Computed values

Formula; Symmetry; Method; Remark; Result
hexagonal InLa₅Sn₃; P6₃/mcm; DFT-r2SCAN; -; "resistivity times mean free path along worst axis 55.6 ×10⁻¹⁶ Ω m²; spin polarisation of current 5 %"
monoclinic Ho₂PmSe₆Tl₃; C2/m; r2SCAN+rVV10; -; "hole mass (normal to the ab plane) 0.17 m_e; hole mass (along a) 0.43 m_e; hole mass (along b) 0.43 m_e"
tetragonal CaIr₄Mg₈; I4/mmm; DFT-r2SCAN; -; "mean Bader charge (Ca) 1.35 e; mean Bader charge (Mg) 1.44 e; mean Bader charge (Ir) -3.22 e"
Mg5ZnIn6; Immm; DFT-r2SCAN; -; "interband ε2 (3 eV) 6.0; interband ε2 (5 eV) 1.1"
monoclinic Cu₂F₆Pt; C2/c; r2SCAN+U+rVV10; -; energy of formation -1.6 eV/atom
RbTmO2; R-3m; DFT-r2SCAN; -; "mean Bader charge (Rb) 0.81 e; mean Bader charge (Tm) 2.14 e; mean Bader charge (O) -1.47 e"
rhombohedral Mg₂Rh₃Zr₂; R3̄m; DFT-r2SCAN; -; "field gradient Vzz (Mg) -1.43 ×10²¹ V/m²; field gradient's asymmetry (Mg) 0.00; quadrupole coupling size (Mg) 6.87 MHz; highest NQR line (Mg) 2.06 MHz; field gradient Vzz (Zr) 8.28 ×10²¹ V/m²; field gradient's asymmetry (Zr) 0.00"
orthorhombic Ta₅Ti; Cmmm; DFT-r2SCAN; metallic, and in good metals electrons carry most of the heat; "bulk over shear modulus 3.15; longitudinal sound speed 4.16 km/s; transverse sound speed 1.97 km/s; mean sound speed 2.21 km/s; Debye temperature 252 K; minimum lattice thermal conductivity 0.66 W/(m K)"
monoclinic NNb₃O₇Sr; Cm; DFT-r2SCAN; -; "electron density of states mass 5.0 m_e; effective density of conduction states at 300 K 2.8e+20 per cm³; distance to the next conduction band 0.31 eV; hole mass 11 m_e; hole density of states mass 10 m_e; effective density of valence states at 300 K 7.9e+20 per cm³"
triclinic Ge₄MgO₁₂V₂; P1; r2SCAN+U; -; energy of formation -2.2 eV/atom
orthorhombic AlGaMnO₄; Cmcm; DFT-HSE06; -; calculated band gap 2.8 eV
trigonal CrNiO₆Te; P3̄1c; r2SCAN+U; -; "plasma frequency 0.26 eV; rms Fermi velocity 1.06 ×10⁵ m/s; resistivity times mean free path 849 ×10⁻¹⁶ Ω m²; lowest plasma frequency 0.16 eV; highest plasma frequency 0.30 eV; resistivity times mean free path along best axis 687 ×10⁻¹⁶ Ω m²"
tetragonal Cu₂Ga₂La; P4/nmm; DFT-r2SCAN; -; resistivity times mean free path along worst axis 17.0 ×10⁻¹⁶ Ω m²
CuGaTeSe; I212121; r2SCAN+rVV10; -; "elastic constant (C44) 40.2 GPa; elastic constant (C55) 39.2 GPa; elastic constant (C66) 41.3 GPa"
monoclinic Ag₅Ga₅Mg₂; C2/m; DFT-r2SCAN; -; "nearest neighbours (Ag–Ga) 2.83 Å; nearest neighbours (Mg–Ag) 2.87 Å"
tetragonal Mo₂RhV₅; I4/mmm; DFT-r2SCAN; -; "electrons per atom (filled shells, V 3d) 3.9; band centre from the Fermi level (filled shells, V 3d) -1.80 eV; electrons per atom (filled shells, Mo 4d) 5.4; band centre from the Fermi level (filled shells, Mo 4d) -2.41 eV; electrons per atom (filled shells, Rh 4d) 8.2; band centre from the Fermi level (filled shells, Rh 4d) -3.83 eV"